Simulation summary

| compound | system | theory | remark | stable charge state with the Fermi level at the VBM of orthorhombic Hf<sub>0.5</sub>Zr<sub>0.5</sub>O<sub>2</sub> [e] | favored charge state at E<sub>F</sub> = E<sub>C</sub> of orthorhombic Hf<sub>0.5</sub>Zr<sub>0.5</sub>O<sub>2</sub> [e] |
|---|---|---|---|---|---|
| an O vacancy with added H and F near the interface of orthorhombic Hf0.5Zr0.5O2(100) on amorphous SiO2 | 0.3 Å into the orthorhombic Hf0.5Zr0.5O2 from interface 1 | DFT-HSE06 | one site in one model; shallow levels aren't counted | 2 | -2 |
| H interstitial near the o-Hf<sub>0.5</sub>Zr<sub>0.5</sub>O<sub>2</sub>(100)/a-Al<sub>2</sub>O<sub>3</sub> interface | amorphous Al<sub>2</sub>O<sub>3</sub> layer, 1.4 Å away from interface 1, bonded to 1 oxygen when the charge is +1, and to 1 hafnium and 1 zirconium when it is -1 | DFT-HSE06 | one site in one model; shallow levels aren't counted; its depth differs with its charge | 1 | -1 |